DFT results

PBE+D3(BJ) predicts that a niobium atom occupying a tungsten lattice site in TaWS$_4$ [#187] (1 of 4 replaced) (remark: doubtful) has a DOS within ~0.4 eV of E$_F$ of 0.440 states/eV per atom.
revPBE gives ordered PtS$_{0.75}$Se$_{0.75}$Te$_{0.5}$ [#6] a DOS within ~0.4 eV of E$_F$ of 0.232 states/eV per atom.
DFT (PBE) gives MgHf$_2$Zr [#25] a DOS within ~0.4 eV of E$_F$ of 1.015 states/eV per atom.
DFT-LDA predicts that a phosphorus atom occupying an oxygen lattice site (next to 4 Mg and 2 Zn) in Mg$_6$CrZnO$_8$ [#123] (1 of 16 replaced) has a DOS within ~0.4 eV of E$_F$ of 0.045 states/eV per atom, an electron spin polarization in an energy window around E$_F$ of 84.52 %, a net μ$_{spin}$ per cell of 7.001 Bohr magnetons and a largest atomic spin magnetic moment of 3.171 Bohr magnetons.
DFT (PBEsol) predicts that neutral antisite vanadium on the titanium sublattice in TiVO$_4$ [#113] (24-atom host supercell) has a DOS within ~0.4 eV of E$_F$ of 0.404 states/eV per atom, an electron spin polarization in an energy window around E$_F$ of 79.28 %, a net μ$_{spin}$ per cell of 4.998 Bohr magnetons and a largest atomic spin magnetic moment of 1.073 Bohr magnetons.
optB88-vdW gives a neutral Re-on-Ir antisite in Ti4NbReIr2 [R-3m] (32-atom cell) a DOS within ~0.4 eV of E$_F$ of 0.688 states/eV per atom.
r²SCAN+rVV10 predicts that a silver atom occupying an indium lattice site in hafnium indium carbide MAX phase (1 of 8 replaced) has a DOS within ~0.4 eV of E$_F$ of 0.321 states/eV per atom.
PBE+D3(BJ) predicts that Br substituting for S (next to 3 V) in MoVS4 [P-6m2] (1 in 16) has a DOS within ~0.4 eV of E$_F$ of 0.309 states/eV per atom, a net μ$_{spin}$ per cell of 0.002 Bohr magnetons and a largest atomic spin magnetic moment of 0.001 Bohr magnetons.
DFT (PBE) gives V$_2$TaMoSi$_4$ [#25] a DOS within ~0.4 eV of E$_F$ of 0.606 states/eV per atom.
r2SCAN meta-GGA gives a neutral Ti-on-Si antisite (site 2 of 3) in Ti4Si3Ge [P2/m] (32-atom cell) a DOS within ~0.4 eV of E$_F$ of 0.617 states/eV per atom.
vdW-DF-cx gives ordered Sc$_3$Mg$_{0.5}$Cd$_{0.5}$C [#225] (remark: doubtful) a DOS within ~0.4 eV of E$_F$ of 0.952 states/eV per atom.
DFT (PBEsol) gives ordered PbGe$_{0.5}$Sn$_{0.5}$ [#160] a DOS within ~0.4 eV of E$_F$ of 0.223 states/eV per atom.
r²SCAN+rVV10 predicts that Ta3Al5 [P4/mmm] has a DOS within ~0.4 eV of E$_F$ of 0.393 states/eV per atom.
DFT-LDA gives a neutral N interstitial in TaW2N3 [P-6m2] (24-atom cell) a DOS within ~0.4 eV of E$_F$ of 0.379 states/eV per atom.
DFT-LDA gives MnP-type nickel monosilicide [#62] a DOS within ~0.4 eV of E$_F$ of 0.287 states/eV per atom.
DFT (PBE) predicts that ordered PdSi$_{0.5}$Ge$_{0.5}$ [#26] has a DOS within ~0.4 eV of E$_F$ of 0.272 states/eV per atom.
DFT (PBEsol) gives a sheet of TaMoS4 a DOS within ~0.4 eV of E$_F$ of 0.483 states/eV per atom.
PW91 gives Ta$_2$W$_2$Mo [#107] (at a (001) biaxial strain of +3%) a DOS within ~0.4 eV of E$_F$ of 0.581 states/eV per atom.
r2SCAN meta-GGA predicts that a tungsten atom occupying a molybdenum lattice site in MoAlB MAB phase (x_W = 10%) has a DOS within ~0.4 eV of E$_F$ of 0.203 states/eV per atom.
DFT (PBEsol) predicts that a neutral Mo vacancy in WMoN2 [P63/mmc] (32-atom cell) has a DOS within ~0.4 eV of E$_F$ of 0.368 states/eV per atom.
vdW-DF-cx predicts that RuNiSi$_4$ [#123] has a DOS within ~0.4 eV of E$_F$ of 0.352 states/eV per atom.
PW91 gives rock-salt tantalum monocarbide [#225] a DOS within ~0.4 eV of E$_F$ of 0.319 states/eV per atom.
DFT (PBEsol) predicts that an oxygen atom occupying a nitrogen lattice site (next to 3 Hf and 3 Zr) in HfTaZrN$_3$ [#156] (x_O = 8.33%) has a DOS within ~0.4 eV of E$_F$ of 0.327 states/eV per atom.
DFT (PBE) gives Li$_2$Fe$_2$CS [#99] (remark: doubtful) a DOS within ~0.4 eV of E$_F$ of 0.467 states/eV per atom.